Simulation summary

## SnInNi2 (space group #225)
PBEsol results
density: 9.653 g/cm³
mean distance to the nearest neighbour: 2.696 Å
lattice constant a: 6.227 Å
mean distance from the In site to its 8 nearest neighbours: 2.696 Å

## Hf4ZrN5 (space group R-3m), -1.5% biaxial strain in the (0001) plane
PET-MAD-S 1.6 (machine-learned potential) results
volume: 11.6 Å³ per atom